Simulation summary

- SnGe2Se2Te (P3m1): MACE-MPA-0 (machine-learned potential) formation energy -0.25 eV atom⁻¹
- Ag4Te3 (R-3m): PBEsol volume per atom 23.5 Å^3/atom
- Ge2BiSb3Te4Se4 (Cm): PET-OMat-S (machine-learned potential) ω_max(Γ) of the simulation cell 201.3 cm^-1
- indium aluminum nitride InAlN2 (Cm, No. 8), neutral Va(In) defect, 32-atom supercell, +1% in-plane biaxial strain, (10-10)-oriented in the ordered crystal's frame: PBEsol total spin moment per cell 3 μ_B, maximum local spin moment 0.458 μ_B
- lithium gallium aluminum oxide Li3GaAl2O6 (C2/m, No. 12): PBEsol isotropic aggregate VS 4.945 km/s, θD from elastic constants 803.9 K
- Sn2SiGeO8 (Pmmm, No. 47): PBEsol bulk elastic modulus 216 GPa
- Be3CS (P3m1), neutral O interstitial, under -1.2% of biaxial strain in the (0001) plane (on the ordered crystal's own axes), 35-atom cell, from the pure elements: SevenNet-l3i5+D3(BJ) (machine-learned potential) defect formation energy -1.53 eV
- AlN (I4/mmm), neutral N interstitial, under -2% of biaxial strain in the (001) plane, 32-atom cell, N-rich: MACE-MPA-0 (machine-learned potential) defect formation energy 6.16 eV
- rutile SnO2 (P42/mnm): PBE0@PBE calculated widest gap in the density of states around EF 3.449 eV, calculated E_LUMO − E_HOMO 3.449 eV; vs experiment: band gap = 3.6 eV (n-type)
- Ge3Si5 (Cm), neutral Si vacancy (site 2 of 5), 32-atom cell: PBEsol average outward displacement of the defect's nearest neighbors -0.361 Å, max. displacement of host atoms 0.509 Å
- TiRuNiGa intermetallic (P4mm, No. 99), (110) surface, film 6.5 angstroms in thickness: PBE work function Φ 4.57 eV
- (010) In3Al2GaP3As3 surface (Cm, No. 8), film 18.4 angstroms in thickness: LDA (remark: doubtful: it includes the strain energy of another functional's geometry) surface formation energy 0.85 J m-2
- hafnium titanium boride HfTiB4 (P6/mmm, No. 191): r2SCAN N(E) within ~0.4 eV of EF 0.124 states/eV per atom
- HfPbGeSiO8 (P-1, No. 2): r2SCAN calculated density 7.865 g/cm3, mean NN distance 1.868 Å, lattice parameter a 4.645 Å, b-axis lattice constant 5.514 Å, c lattice constant 5.516 Å, average bond length from Hf to its 6 closest atoms 2.058 Å
- InGaZnO4 (R3m), neutral Zn-on-Ga antisite, 28-atom cell, from the pure elements: PBEsol (remark: doubtful: it includes the strain energy of another functional's geometry) defect formation energy 2.56 eV
- Fe2Co intermetallic (Fmmm, No. 69), (010) surface, film 9.9 angstroms in thickness: PET-OMat-S (machine-learned potential) surface formation energy 2.39 J m-2